Au3Mg4Nb2Pd3 in #139 was studied in hybrid DFT (HSE06), where its calculated Eg equals 0.00 eV.
K4H4TeS3 in P1 was studied in hybrid DFT (HSE06), where its calculated Eg equals 2.08 eV.
Mn3Pb in Fm-3m (on the lattice of Mn3Ge) was studied in DFT (r2SCAN), where its calculated Eg equals 0.00 eV.
Ag3MoRu3W in #38 was studied in hybrid DFT (HSE06), where its calculated Eg equals 0.00 eV.
Within LDA (VWN), BrCs2I3Pb in #71 is found to have a calculated Eg of 1.83 eV.
Cu4Nb in #87 was studied in r2SCAN+rVV10, where its calculated Eg equals 0.00 eV.
Within DFT (PBEsol), ordered TiZrGe0.5Si0.5 in #99 is found to have a calculated Eg of 0.00 eV.
Within DFT (PBEsol), Co4NbSc in #216 (biaxially strained by +2% in the (110) plane, cell otherwise fixed) is found to have a calculated Eg of 0.00 eV.
Ag2PdZr in #139 was studied in BEEF-vdW, where its calculated Eg equals 0.00 eV.
When unstrained HfS2 (phase not stated) is measured, the band gap is 1.96 eV (single crystal, 298 K, indirect, E perpendicular to c, optical transmission). Within hybrid DFT (HSE06), hafnium(IV) sulfide in #87 (constrained to the TiS2 lattice) is found to have a calculated Eg of 1.15 eV.
In5GaS8 in I-4 (+2% uniaxial strain along [110]) was studied in DFT (LDA), where its calculated Eg equals 0.00 eV.
Within hybrid DFT (HSE06), NiSi2Ta2 in #71 is found to have a calculated Eg of 0.00 eV.
Measurements on unstrained In2Te3 (α, F-43m) find a band gap of 1.2 eV (0 K). Bi2Te3-type In2Te3 in R-3m (+3% uniaxial strain along [11-20]) was studied in HSE06+D3(BJ), where its calculated Eg equals 0.00 eV.
Within SOGGA, B4VW2 in #71 is found to have a calculated Eg of 0.00 eV.
Within PBE0, ZrPtSn in F-43m is found to have a calculated Eg of 1.94 eV.
Within hybrid DFT (HSE06), ordered VSi0.5Ge0.5 in #4 is found to have a calculated Eg of 0.00 eV.
HfPdNi2Ge2 in P4mm (+1% biaxial strain in the (001) plane) was studied in HISS+SOC, where its calculated Eg equals 0.00 eV.
Cu2InRh in #123 (ε = +2.4% along [001], all other strain components zero) was studied in r2SCAN+D3(BJ)-ATM+SOC, where its calculated Eg equals 0.00 eV.
Zr2TaNbGe2 in Immm was studied in HISS, where its calculated Eg equals 0.00 eV.
ScAlN2 in Pmmn was studied in SCAN, where its calculated Eg equals 1.25 eV.
CuIr in #129 (constrained to the AgCu lattice) was studied in hybrid DFT (HSE06), where its calculated Eg equals 0.00 eV.
Within hybrid DFT (HSE06), TiV2 in #139 is found to have a calculated Eg of 0.00 eV.
Within DFT (r2SCAN), Ga4AlPAs4 in R3m (-2.25% biaxial strain in the (0001) plane) is found to have a calculated Eg of 1.37 eV.
Within r2SCAN+D3(BJ)-ATM, Cu3GaZr2 in #166 is found to have a calculated Eg of 0.00 eV.